DFT results

Formula, System, Functional, Remark, Bader charge of C (ground state) [e], "Bader charge of C (with the core hole, counting its charge) [e]", Adsorbate's gain of Bader electrons with the core hole (which overstates the charge transfer), Range of the initial-state C 1s shifts over the like atoms (highest less lowest) [eV]
amorphous SiO2 with 4.1 OH per nm², "C atom (in C8H20HfN2; bonded to 2 H, N and C; one of 4 alike) of the adsorbed product of the step O-H* + O-Hf(NEt2)3* → (O)2Hf(NEt2)2* + HNEt2 (earlier: Hf(NEt2)4 binds at O-H and loses NEt2 as HNEt2), coverage 0.69 per nm²", r2SCAN on r2SCAN+rVV10 geometries, "one small patch, and a learned potential made the glass; the surface is metastable, as it has a lower form; the product may have lower forms", 0.37, -0.74, 0.07, 0.50